DFT results

When Cu2 cluster on H-terminated Si(111) (one H per top Si atom) (most stable cluster geometry obtained, surface reaction not included) is calculated with PBEsol (remark: the same calculation in r2SCAN+rVV10 missed its lab check; rests on an intact structure that is metastable against reacting with the surface), the energy per metal atom referenced to the bulk phase of the metal is 1.89 eV and the energy released per atom on forming the adsorbed cluster from free gas-phase atoms (positive if exothermic) is 2.18 eV.